Calculated properties

[M06-SX] VCu (space group P4/mmm), on the lattice of VRh: density of states within about 0.2 eV of the Fermi level = 0.457 states/eV per atom, mean Fermi velocity = 9.215 10⁵ m/s
[DFT (PBEsol)] L21 VCo2Ga: magnetic moment = 0.50 μB per atom; vs experiment: saturation moment per atom = 0.487 μB (at 4.2 or 5 K)